TASK predicts that an O vacancy with added F near the interface of SiO2 on the polar faces of 4H-SiC (5.0 Å into the amorphous SiO2 from interface 1, the Si face, (0001), of 4H-SiC against SiO2) (remark: one site in one model; shallow levels aren't counted) has a stable charge state q at E_F = E_V (4H-SiC) of 1 e and a thermodynamically stable charge state with the Fermi level at the 4H-SiC CBM of -1 e.